DFT results

Task: estimate the HSE06+D3 result for orthorhombic GeH2ClI in Pna2_1 (at 6 gigapascals).
Answer: longest distance from I to its first shell of neighbours 2.513 Å and change in volume -32.95 %

Task: estimate the r2SCAN+rVV10 result for monoclinic SrGe2I6 in C2/m (-2% isotropic strain within the (001) plane).
Answer: longest distance from I to its first shell of neighbours 3.266 Å and strain normal to the (001) plane 2.559 %

Q: What does r2SCAN+D3(BJ) give for C8H8I4 in P21/c (+3% uniaxial strain along [010])?
A: The longest distance from I to its first shell of neighbours is 2.113 Å.

Q: What does HSE06+D3 give for triclinic iodine trichloride in P-1 (at 1 gigapascals)?
A: The longest distance from I to its first shell of neighbours is 2.350 Å and the change in volume is -11.66 %.

Q: What does HSE06+D3 give for IF5 in Cmc21 (at 2 GPa)?
A: The longest distance from I to its first shell of neighbours is 1.922 Å and the change in volume is -12.26 %.

Task: estimate the r2SCAN+rVV10 result for orthorhombic SnBrI in Pnma.
Answer: longest distance from I to its first shell of neighbours 3.071 Å